Calculations on Hf on Mo's site in a stack of monoclinic HfO2(010) between Mo(110) electrodes with 5.6 more O per nm² (in the interfacial atomic layer of the electrode at interface 1, 9 Mo and 2 O nearest neighbours, areal density 9.4×10¹³ cm⁻²) with PBEsol (remark: one site in one model; not checked against measurements) yield a formation energy at the electrode's Fermi level (against hcp Hf and bcc Mo) of -1.87 eV. Calculations on a Ti vacancy in a stack of monoclinic HfO2(010) between TiN(001) electrodes with 7.5 more O per nm² (in the interfacial atomic layer of the electrode at interface 1, 5 N and 1 O nearest neighbours, areal density 9.4×10¹³ cm⁻²) with PBEsol (remark: one site in one model; includes another atom's leaving its site; includes a wider rearrangement of the stack; not checked against measurements) yield a formation energy with the Fermi level at that of the electrode, Ti chemical potential from hcp Ti of 5.09 eV. With HSE06, we obtain for interstitial F in a stack of amorphous HfO2 and amorphous SiO2 between TiN(001) electrodes with 1.7 more O per nm² (2.0 Å from the electrode's outer plane at interface 2 (with the amorphous SiO2), 8.6×10¹³ per cm²) (remark: one site in one model; far spins add noise; not checked against measurements) a defect formation energy, EF set by the metal electrode, μ from the total energy of the F₂ molecule of -4.05 eV.